Simulation summary

- ordered PdIn0.5Ga0.5 (space group P6_3/mmc, hexagonal): the RPA on formation and cohesion (on PBEsol's orbitals) cohesive energy E_coh from ACFDT-RPA 3.63 eV atom⁻¹
- Sr3BiO3Br3 (space group Cm, monoclinic): HSEsol heat of formation -2.2 eV atom⁻¹
- W3B16 (space group P3m1): DFT (PBE) net magnetic moment μ 0.0 μB/atom
- PbHfF7 (space group Pm, monoclinic): DFT (r2SCAN) net magnetic moment μ 0.0 μB/atom
- CaSnO3 (space group Pnma): DFT (r2SCAN) heat of formation -2.4 eV atom⁻¹
- AgSi2BP4 (space group I-42m, tetragonal): HSEsol theoretical band gap 1.5 eV
- Sr2Ir3Zn14 (space group R-3m, rhombohedral): DFT (r2SCAN) net magnetic moment μ 0.0 μB/atom
- YSeCl (space group Pnma): r2SCAN+D3 heat of formation -2.4 eV atom⁻¹